formula, system, theory, remark, result
unsupported ML h-BN, "one impact of a neutral 25 eV Ar atom, incident along the normal, on a line that passes 0.08 Å from N at the top and 1.38 Å from B at the top, slab at 0 K", r2SCAN molecular dynamics, "one trajectory, not a mean", largest depth attained by Ar along the inward normal from the uppermost host atom (negative above it) -0.71 angstrom; minimum projectile–B separation during the impact 1.93 angstrom; minimum projectile–N separation during the impact 1.73 angstrom; largest recoil energy imparted to any one boron atom of the target 1.58 eV; largest recoil energy imparted to any one nitrogen atom of the target 10.92 eV
"Mo(110)-(2×1)-O, 0.5 ML O in threefold hollow sites", "one impact of a neutral 50 eV Ar atom, incident at 75° from the normal, on a line that passes 1.77 Å from O 1.1 Å above the top and 0.94 Å from O 1.1 Å above the top, slab at 0 K", r2SCAN molecular dynamics, "one trajectory, not a mean", largest depth attained by Ar along the inward normal from the uppermost host atom (negative above it) -2.49 angstrom; minimum projectile–Mo separation during the impact 2.65 angstrom; minimum projectile–O separation during the impact 1.83 angstrom; largest recoil energy imparted to any one molybdenum atom of the target 1.08 eV; largest recoil energy imparted to any one oxygen atom of the target 1.88 eV
pristine Si(100) in the p(2×2) asymmetric-dimer structure, "one impact of a neutral 35 eV Ar atom, normal incidence, aimed 0.1 Å from the topmost Si atom, impact parameters 0.10 Å to top-layer Si and 1.82 Å to Si lying 1.4 Å below the top, slab temperature 0 K", r2SCAN molecular dynamics, "the slab is thin for this impact; one trajectory, not a mean", largest depth attained by Ar along the inward normal from the uppermost host atom (negative above it) 0.31 angstrom